BaCaSn in Pnma; the study of doping limits (r2SCAN+rVV10, against HSE06's band edges); p-type doping limit above the valence-band top -0.52 eV; n-type doping limit below the conduction-band bottom -0.86 eV; lower doping limit -0.86 eV
KBaBiWO6 in F-43m; the study of doping limits (r2SCAN, against HSE06's band edges); p-type doping limit above the valence-band top 1.09 eV
MgIn2GeN4 in I-42m; the study of doping limits (r2SCAN, against HSE06's band edges); p-type doping limit above the valence-band top 1.32 eV; n-type doping limit below the conduction-band bottom -1.16 eV
CdTe in P6422; the study of doping limits (r2SCAN+rVV10, against HSE06's band edges); p-type doping limit above the valence-band top 0.08 eV
CuCdGaS3 in P-4; the study of doping limits (r2SCAN, against HSE06's band edges); p-type doping limit above the valence-band top 0.33 eV; n-type doping limit below the conduction-band bottom 0.35 eV; higher doping limit 0.35 eV
Er2Ti2O7 in Fd-3m; the study of doping limits (r2SCAN, against HSE06's band edges); p-type doping limit above the valence-band top 1.58 eV
orthorhombic MgGeN2 in Pna21; the study of doping limits (r2SCAN+rVV10, against HSE06's band edges); p-type doping limit above the valence-band top 1.13 eV; n-type doping limit below the conduction-band bottom 0.63 eV; lower doping limit 0.63 eV
AgCuAl2Se4 in I-4; the study of doping limits (r2SCAN, against HSE06's band edges); p-type doping limit above the valence-band top -0.11 eV; n-type doping limit below the conduction-band bottom 1.04 eV; higher doping limit 1.04 eV